First-principles data

Compound & Space group & Method & E$_f$ [eV atom⁻¹] \\
\hline
Ba$_2$N$_3$Nb & C2/c, #15 & GGA-PBEsol & -1.13 \\